First-principles data

tetragonal Au2Ge2Bi (I4/mmm, no. 139)
functional: DFT-r2SCAN
electronic DOS at the Fermi energy: 0.34 per eV per atom